Computed values

When interstitial iron in gallium monoarsenide (GaAs) (charge +1, spin 3/2, about C3v symmetry, nucleus: Ga with 4 As at 2.45 to 2.47 Å, 4.75 Å from the atom with the most spin, mean of 3 alike) is calculated with HSE06 (remark: the isotropic part lacks core polarization), the principal ⁶⁹Ga hyperfine value (smallest in size) is 8.44 MHz, the principal ⁶⁹Ga hyperfine value (middle in size) is 8.70 MHz and the principal ⁶⁹Ga hyperfine value (largest in size) is 10.8 MHz.
We ran r2SCAN on Al on Si's site next to interstitial Li in diamond cubic Si in Fd-3m (charge 0, C3v symmetry, atom: the defect's Li, with 1 Al and 9 Si as neighbours) and found that its on-site force constant (stiffest axis, with all other atoms held) is 4.34 eV/Å², its on-site force constant (middle axis, with all other atoms held) is 3.73 eV/Å² and its on-site force constant (softest axis, with all other atoms held) is 3.67 eV/Å².